When LuLiTe2 (R-3m, #166) is calculated with TASK, the effective mass of electrons is 0.38 mₑ. When ordered Ga0.2Al0.8N (I4/m, #87) (-4.5% [100] uniaxial strain, lateral dimensions fixed) is calculated with HSE06, the effective mass of electrons is 0.39 mₑ. We ran rVV10 on C8H9FN2O3 (P-1, #2) (remark: doubtful) and found that its effective mass of electrons is 3.89 mₑ. When MgSbTe2Br (C2/m, #12) is calculated with mBEEF, the effective mass of electrons is 0.30 mₑ. We ran optB88-vdW on C6H6IP (P2_1/m, #11) (uniaxial strain ε = -0.8% along [010]) and found that its effective mass of electrons is 1.19 mₑ. We ran rev-vdW-DF2 on C2ClNO (P-1, #2) (under 1 GPa) and found that its effective mass of electrons is 2.97 mₑ. We ran GLLB-SC on CsBrF6 (R-3m, #166) (+3% [0001] uniaxial strain, lateral dimensions fixed) (remark: doubtful) and found that its effective mass of electrons is 3.52 mₑ. When AgCN (R3m, #160) (-0.5% equibiaxial strain in (11-20)) is calculated with r2SCAN+D3(BJ) (remark: doubtful: it relaxed to a cell whose proportions differ from the given one's by over 8%), the effective mass of electrons is 0.57 mₑ. When LuY2La3O9 (P3m1, #156) (-0.75% equibiaxial strain in (10-10)) is calculated with r2SCAN (remark: doubtful), the effective mass of electrons is 2.12 mₑ. We ran r2SCAN on ordered K0.5Na0.5BaBr3 (R3, #146) and found that its effective mass of electrons is 0.39 mₑ. We ran TASK on ZnAg2Ba2O2Te2 (I4/mmm, #139) and found that its effective mass of electrons is 0.18 mₑ. When HgPbS2 (P3m1, #156) (under 2 GPa) is calculated with PBEsol, the effective mass of electrons is 0.34 mₑ. We ran HSE06 on In2O3 (Cmc2_1, #36) (-3% equibiaxial strain in (001)) and found that its effective mass of electrons is 0.32 mₑ. In experiments on unstrained In2O3 (cubic, Ia-3), the electron mass is 0.3 m_e. When CuHSe (Ama2, #40) is calculated with optB88-vdW, the effective mass of electrons is 0.22 mₑ. We ran HSE06+D3 on C7H8N4S (P2_1, #4) (under 1 GPa) and found that its effective mass of electrons is 5.18 mₑ. When chloranil (C6Cl4O2) ((001) plane strained biaxially by +1.5%, remaining dimensions unchanged) is calculated with r2SCAN+rVV10 (remark: doubtful), the effective mass of electrons is 3.84 mₑ. When Xe (Fm-3m, #225) is calculated with TPSS, the effective mass of electrons is 0.47 mₑ. When C5FeS5 (C2/c, #15) is calculated with rVV10, the effective mass of electrons is 2.85 mₑ. We ran rVV10 on C6H6O4 (P21) and found that its effective mass of electrons is 2.42 mₑ. When KAgO2 (Pmmm) (-3% biaxial strain in the (001) plane, other dimensions held) is calculated with AM05, the effective mass of electrons is 0.69 mₑ. When SnCdPb2Se4 (R-3m, #166) is calculated with HISS, the effective mass of electrons is 0.16 mₑ. We ran r2SCAN+rVV10 on ordered SnSe0.5Te0.5 (Cm, #8) (+1% [100] uniaxial strain, lateral dimensions fixed) and found that its effective mass of electrons is 0.19 mₑ. When Al2Zn2S2Se3 (P-3m1, #164) is calculated with r2SCAN+D3(BJ), the effective mass of electrons is 0.30 mₑ. When Sc2O3 (Pbcn, #60) is calculated with r2SCAN, the effective mass of electrons is 1.41 mₑ.